First-principles data

compound	case	functional	lowest optical phonon at the zone centre (negative if imaginary) [cm⁻¹]	mean electronic relative permittivity	long-wavelength refractive index (mean over directions)	birefringence (extraordinary less ordinary index)	observed
wurtzite magnesium selenide	under biaxial strain of +2% in the (0001) plane, other dimensions fixed	PBEsol+D3(BJ)	56.27	4.733	2.176	0.035	unstrained MgSe (phase not stated): refractive index 2.44 (at 589 nm); unstrained MgSe (rock-salt, Fm-3m): electronic permittivity 5.95